DFT results

At the TASK level, NaAlSe$_{2}$ [C2/m, #12] shows a calculated widest gap near the Fermi level of 5.242 eV and a calculated gap between filled and empty levels of 5.242 eV. According to SG4, the (10-10) surface of Zr$_{2}$V$_{3}$Ru [P6$_{3}$/mmc, #194] (4.5 Å film) has a work function of 3.36 eV. At the hybrid DFT (HSE06) level, a neutral v$_{La}$ center (20-fold site) in Mg$_{2}$La$_{3}$Al$_{7}$ [R-3m, #166] (48-atom cell, from the pure elements) (remark: doubtful: it includes the strain energy of another functional's geometry) shows a formation energy of 2.28 eV. At the r2SCAN+SOC level, the (1 0 0) surface of Hf$_{5}$CN$_{4}$ [C2/m, #12] (18.5 Å film) shows a density of states within about 0.2 eV of the Fermi level of 0.267 states/eV per atom. According to r2SCAN+SOC, a Zn$_{Al}$ center (site 1 of 2) in Rh$_{5}$InAl$_{4}$ [P4/mmm, #123] (1 in 16) has a density of states within about 0.4 eV of the Fermi level of 0.242 states/eV per atom. At the PET-OMat-S (machine-learned potential) level, IrCo$_{2}$ [C2/m, #12] shows a volume of 12.2 Å³/atom. At the HSE12s+SOC level, BaScAu [P4/nmm, #129] shows a calculated band gap of 0.00 eV. According to SG4, Ba$_{4}$GeTeI$_{2}$ [P2/m, #10] has a calculated band gap of 0.00 eV. According to DFT-LDA, an isolated sheet of YGaI$_{4}$ [C2/m, #12] (3 layers) (remark: doubtful: the result may have an error that comes from the set-up or the analysis) has an electron effective mass of 0.54 m_e. According to PET-OMAD-S (machine-learned potential), the (11-20) surface of Hf$_{6}$SnC [R-3, #148] (8.5 Å film) has a surface energy of 1.77 J/m2. At the hybrid DFT (HSE06) level, the (1 1 0) surface of Y$_{2}$RhPd [Fm-3m, #225] (7.3 Å film) shows a work function of 3.49 eV. At the DFT (r2SCAN) level, the (1 0 0) surface of PtAu [Cmmm, #65] (8.3 Å film) shows a surface energy of 1.92 J/m2. At the rVV10 level, YBr$_{3}$ (yttrium bromide) [R-3, #148] shows an electron effective mass of 1.47 m_e. At the DFT (r2SCAN) level, an Au$_{Mg}$ center in rock-salt magnesium oxide (1 in 16) shows a substitution energy of 8.42 eV. At the N12 level, Sr$_{2}$AlGeBi [P2$_{1}$/m, #11] shows a formation energy of -0.42 eV/atom. According to r2SCAN+SOC, Ta$_{2}$MoSe$_{4}$Te$_{2}$ [P3m1, #156] has a density of states within about 0.4 eV of the Fermi level of 0.532 states/eV per atom. At the optB88-vdW level, Zr$_{2}$Cu$_{2}$GeSiP$_{2}$ [P-4m2, #115] shows a density of states within about 0.4 eV of the Fermi level of 0.171 states/eV per atom. According to PET-MAD-S 1.6 (machine-learned potential), a neutral Pd$_{In}$ center (next to 12 Pd) in Pd$_{7}$In$_{3}$ [C2/m, #12] (30-atom cell, Pd-rich) has a formation energy of -0.02 eV. At the DFT (r2SCAN) level, a neutral Ga$_{As}$ center (site 3 of 3) in GaAl$_{5}$P$_{3}$As$_{3}$ [Pm, #6] (24-atom cell) shows a mean outward shift of the defect site's first shell of neighbours of 0.057 Å and a largest shift of a host atom of 0.116 Å. At the hybrid DFT (HSE06) level, a Sb$_{Si}$ center in Mg$_{2}$YSi$_{2}$ [P2/m, #10] (1 in 12) (remark: doubtful: it includes the strain energy of another functional's geometry) shows a substitution energy of 0.29 eV. At the PET-OMat-S+D3(BJ) (machine-learned potential) level, SrCaSCl$_{2}$ [P2/m, #10] shows a bulk modulus of 25 GPa. According to DFT (r2SCAN), a neutral v$_{Mn}$ center in Zr$_{2}$MnZn [P4/mmm, #123] (32-atom cell) has a mean outward shift of the defect site's first shell of neighbours of 0.003 Å and a largest shift of a host atom of 0.066 Å. At the N12-SX level, a S$_{Se}$ center in a sheet of Mg$_{2}$SeI$_{2}$ (1 in 7) shows a calculated widest gap near the Fermi level of 3.587 eV and a calculated gap between filled and empty levels of 3.587 eV. According to hybrid DFT (HSE06), the (11-20) surface of TaNb$_{2}$VC$_{2}$ [P3m1, #156] (7.7 Å film) has a calculated band gap of 0.00 eV. According to hybrid DFT (HSE06), a Cd$_{Al}$ center (4-fold site) in MgInAlO$_{4}$ [Cm, #8] (1 in 4) has a calculated widest gap near the Fermi level of 3.389 eV, a calculated gap between filled and empty levels of 0.177 eV, a net spin moment of the cell of 1 μB and a largest spin moment on one atom of 0.218 μB. According to DFT (r2SCAN), a neutral Cr vacancy in CrNi3 [P63/mmc] (24-atom cell, Ni-rich) has a formation energy of 1.89 eV. At the DFT (PBEsol) level, the (0001) surface of MgAg3Ga3 [R-3] (10.4 Å film) shows a surface energy of 1.02 J/m2. According to DFT (PBEsol), BaZn$_{2}$Al$_{2}$Ga$_{3}$ [Cm, #8] has a density of states within about 0.4 eV of the Fermi level of 0.286 states/eV per atom and an energy of mixing from BaZn2Al5 and BaZn2Ga5 in the Immm structure of -4.875 meV/atom. At the DFT (PBEsol) level, YLu3S3O4 [Amm2] shows a hole mass (harmonic mean over directions) of 0.785 m_e and an energy of mixing from Y4S3O4 and Lu4S3O4 in the Amm2 structure of 5.207 meV/atom. At the SevenNet-l3i5 (machine-learned potential) level, the (0 0 1) surface of BaCdO$_{2}$ [Pnma, #62] (6.0 Å film) shows a surface energy of 0.61 J/m2. According to SevenNet-l3i5 (machine-learned potential), Mn$_{2}$Co$_{2}$Ni$_{2}$Au$_{2}$N [Fmmm, #69] has a volume of 12.5 Å³/atom. At the hybrid DFT (HSE06) level, Mg2LaPd [Cmcm] shows a density of states within about 0.4 eV of the Fermi level of 0.467 states/eV per atom.